* ZnCdGe$_2$O$_6$ (space group C2/c): r²SCAN mean electron mass 0.30 electron masses
* Sn$_4$Tl$_4$Ca$_4$Li$_3$Na (space group P$\bar{4}$3m): HSE06 (remark: doubtful: the gap is so narrow that the bands may be inverted) mean electron mass 0.09 electron masses
* AuSrP (space group P2$_1$3): r²SCAN (remark: doubtful) mean electron mass 0.54 electron masses
* NaBTiO$_4$ (space group I$\bar{4}$): r2SCAN+D3(BJ)-ATM mean electron mass 4.44 electron masses
* NbRbI$_4$Cl$_2$ (space group P$\bar{1}$): HSE06 (remark: doubtful) mean electron mass 1.07 electron masses
* Ti$_4$MgCa$_3$O$_{12}$ (space group Pm): PBEsol (remark: doubtful) mean electron mass 0.90 electron masses
* CdMgS$_2$ (space group Cm): SOGGA mean electron mass 0.20 electron masses
* Ga$_5$Sb$_3$Se$_3$ (space group Pmm2): r²SCAN (remark: doubtful) mean electron mass 0.19 electron masses